Computed values

Zn2Si2Sb3As (C2) by PBEsol -> ZnSiAs2–ZnSiSb2 mixing energy (I-42d endmembers as reference) 13.20 meV per atom